Q: What does r²SCAN+U give for PbFeO(BO3) (space group Pnma) (at 300 K)?
A: The a-axis lattice thermal conductivity of a single 100 nm grain is 1.6 W/(m K), the κL ∥ b (within one 100 nm grain) is 3.0 W/(m K) and the c-axis lattice thermal conductivity of a single 100 nm grain is 2.0 W/(m K).

Task: estimate the r2SCAN result for Ba2Sn (space group Pnma).
Answer: 1D u_rms(Ba) at 0 K 0.047 angstrom and 1D u_rms(Sn) at 0 K 0.046 angstrom